[r2SCAN] Sc₂B₃C₂ (space group Cmmm), (101) surface plane: surface energy γ = 1.55 J/m²
[r2SCAN] Rh₃Cu (space group R-3m), (10-17) surface plane: surface energy γ = 2.28 J/m²
[r2SCAN] Ba₄Ga₂O₇ (space group P2₁/c), (100) surface plane (remark: perhaps lowered by a distortion): surface energy γ = 0.60 J/m²
[r2SCAN] huttonite (ThSiO₄), (001) surface plane: surface energy γ = 0.90 J/m²
[r2SCAN] Hf₃ZrN (space group Cm), (001) surface plane: surface energy γ = 1.94 J/m²
[r2SCAN] tetragonal WSi2 (space group I4/mmm), (101) surface: surface energy γ = 2.27 J/m²
[r2SCAN] LiSrCd₄ (space group P6/mmm), (10-13) surface plane: surface energy γ = 0.64 J/m²
[r2SCAN+rVV10] InSn₂Br₅ (space group I4/mcm), (103) surface plane: surface energy γ = 0.21 J/m²
[r2SCAN] ZnHfN₂ (space group Pna2₁), (320) surface plane (remark: may be polar): surface energy γ = 1.96 J/m²
[r2SCAN] ScIrGe (space group P-62m), (0001) surface plane: surface energy γ = 2.06 J/m²
[r2SCAN] CaIr₂Al₁₀ (space group Cmcm), (021) surface plane: surface energy γ = 1.33 J/m²
[r2SCAN] NaPbF3 (space group Pnma), (121) surface: surface energy γ = 0.39 J/m²
[r2SCAN] Ti₈ON₃ (space group P2/m), (101) surface plane: surface energy γ = 2.43 J/m²
[PBEsol] TiCrC2 (space group P63/mmc), (10-11) surface, no spin: surface energy γ = 2.91 J/m²
[r2SCAN] In2Te (space group P-3m1), (10-10) surface: surface energy γ = 0.25 J/m²
[r2SCAN] Y3Mg2Os (space group Cmmm), (001) surface: surface energy γ = 0.85 J/m²
[r2SCAN+rVV10] HfZnAl₂ (space group P4/mmm), (100) surface plane: surface energy γ = 2.02 J/m²
[r2SCAN+rVV10] KPbPS₄ (space group Pnma), (210) surface plane: surface energy γ = 0.27 J/m²
[r2SCAN] Mn2Co (space group Cmcm), (001) surface: surface energy γ = 1.99 J/m²
[r2SCAN+rVV10] RbAg₃Te₂ (space group C2/m), (311) surface plane: surface energy γ = 0.44 J/m²
[r2SCAN+rVV10] AlGeTe₃ (space group P-31m), (10-13) surface plane: surface energy γ = 0.24 J/m²
[r2SCAN+rVV10] Rh₃Pd₂ (space group R-3m), (0001) surface plane: surface energy γ = 1.80 J/m²
[r2SCAN+rVV10] TlIn₂GaSe₄ (space group I222), (011) surface plane (remark: may be polar): surface energy γ = 0.57 J/m²
[r2SCAN] CsSrSiO₃(OH) (space group P2₁), (011) surface plane: surface energy γ = 0.56 J/m²
[r2SCAN] Hf₃P (space group P4₂/n), (211) surface plane: surface energy γ = 2.04 J/m²
[r2SCAN] Pb₂Sb₂O₇ (space group Ima2), (001) surface plane (remark: may be polar): surface energy γ = 1.04 J/m²
[r2SCAN] Mo₃B (space group Cmcm), (021) surface plane: surface energy γ = 2.92 J/m²
[r2SCAN] Fe₈C (space group I4/mmm), (110) surface plane: surface energy γ = 2.40 J/m²
[r2SCAN] Ba₂AlGe₂ (space group Ibam), (130) surface plane: surface energy γ = 0.47 J/m²
[r2SCAN] Sc₉Al₃N₂ (space group P-3m1), (10-12) surface plane: surface energy γ = 1.57 J/m²
[r2SCAN] Ho₅Tl₂Sb₂ (space group Cmce), (001) surface plane: surface energy γ = 1.03 J/m²
[r2SCAN+rVV10] Pb4Zr3TeO13 (space group R3m), (21-31) surface (remark: may be polar): surface energy γ = 1.27 J/m²